DFT results

* SiSn (12.5% Sn)/SiGe (75% Ge) interface, pseudomorphic on Si<sub>0.25</sub>Ge<sub>0.75</sub>(001): HSE06 + SOC conduction band lineup (second layer measured from the first layer) 0.406 eV, valence band lineup (first layer measured from the second layer) -0.250 eV, calculated bandgap of the first layer 0.768 eV, calculated bandgap of the second layer 0.925 eV
* film of scandium monogermanide on InGaP<sub>2</sub> (110): r2SCAN areal energy density of the interface -0.15 J/m2
* Pm-3n V3Ge(100) on Fm-3m NdS(100): r2SCAN+rVV10 W<sub>sep</sub> 1.85 J/m2, shortest interatomic distance across the interface 2.32 Å, work function difference (film minus the substrate) 1.33 eV
* cubic SnF<sub>3</sub> (110) with a CsCl-type YAg (110) overlayer: r2SCAN+rVV10 with HSE06 band edges (remark: this method failed a lab check: a barrier's change between two metals on one substrate) E<sub>c</sub> − E<sub>F</sub> at the interface 1.36 eV, E<sub>F</sub> − E<sub>v</sub> at the interface 2.61 eV